Calculated properties

Task: estimate the rev-vdW-DF2 result for hexagonal FeSbS2Te2 in P-6m2, #187.
Answer: net spin moment 0.22 μB per atom

Task: estimate the HSE06 hybrid DFT result for monoclinic Mo3CrN4 in C2/m, #12 (uniaxial ε_[0001] = +1.5%, ε_⊥ = 0).
Answer: max. atomic spin moment m_s 2.287 Bohr magnetons